First-principles data

- ferroelectric lithium metatantalate, Co interstitial: HSE06 (remark: this charge state isn't settled) d_min(Co–O), q = +7 1.85 Å
- YAG (yttrium aluminium garnet) [Ia-3d, no. 230], Co interstitial: DD-RSH-CAM (remark: this charge state isn't settled) d_min(Co–O), q = +5 1.94 Å, d_min(Co–O), q = +4 1.76 Å, d_min(Co–O), q = +3 1.73 Å, d_min(Co–O), q = +2 1.87 Å, d_min(Co–O), q = +1 1.86 Å, d_min(Co–O), q = 0 1.90 Å